{"formula": "initially clean amorphous InGaZnO₄ in which O is replaced by 2 F, 0.9 per square nanometre", "case": "recoil ejection of GaF from the surface, kick along the outward normal to the group GaF as a whole with ligands that it shared with its neighbours, which has 3 Ga-O, 1 Ga-F and 1 F-In bonds to the surface and whose Ga lies 1.48 Å below the highest atom, 1.16 nm² cell at 0 K", "xc": "r2SCAN", "remark": "a learned potential made the glass", "⟨d(Ga-O)⟩ to the surface before the kick [Å]": 1.88, "gallium–fluorine bond length to the surface before the kick [Å]": 2.18, "fluorine–indium bond length to the surface before the kick [Å]": 2.12, "initial Ga-F bond length within the group [Å]": 1.94, "total Bader charge of the group before recoil [e]": 1.18, "q(Ga) of the kicked atom (Bader partitioning, before recoil) [e]": 1.93}